[RPBE//rev-vdW-DF2] AlBrCl(a) → AlCl(a) + Br(a) on Al3Sc(111)-Al/Sc: Ea from the adsorbed reactant = 0.11 eV
[r2SCAN+rVV10] Mg-substituted Pbca HfO2 (antipolar orthorhombic), Mg/(all cations) = 3.12%, compensating O vacancy site fraction = 1.56%, clamped to the polar phase's (111) plane at +2% biaxial strain, in its own lowest orientation, one quasi-random Hf31MgO63 cell: cell volume normalized per cation site = 33.81 Å3, mean in-plane stress (tensile positive) = 8.7 GPa
[r2SCAN ΔSCF on HSE06 geometries] non-crystalline Al2O3 layer over a non-crystalline InGaZnO4 underlayer, O atom (bonded to 1 Ga at 1.87 Å, 2 Zn at 2.04 to 2.17 Å and 1 In at 2.17 Å; 3.5 Å from the defect's centre; 4.1 Å into the amorphous InGaZnO4 from the interface) at interstitial H (charge +1; 4.7 Å into the amorphous InGaZnO4 from the interface) in a stack (remark: atoms' shifts narrowly missed their lab check; one small model of the interface; includes a wider rearrangement of the stack; not converged with the cell's size): O 1s core-level shift relative to the same atom in the defect-free structure = 0.42 eV
[HSE06 on r2SCAN geometries] amorphous indium gallium zinc oxide with an atomic ratio of In:Ga:Zn = 2:1:1, O atom (neighbours Ga at 1.84 Å (which has 4 O), In at 2.10 Å (4 O), In at 2.20 Å (5 O); 2.59 Å from the defect) at an O vacancy holding one H (charge -1; as H on metal; the missing O was bonded to 2 In and 2 Zn; nearest metals Zn at 1.5 Å, Zn at 2.1 Å, In at 2.5 Å, In at 2.5 Å and In at 2.9 Å) (remark: such values missed their lab check; a learned potential made the glass; it may ionize in a larger cell; metals trap two of the electrons, and in HSE06 such forms are almost never as stable as charge +1; includes a lasting rearrangement of the glass): C_Q (e²qQ/h) of ¹⁷O = 6.36 MHz, asymmetry parameter η of the electric field gradient tensor = 0.23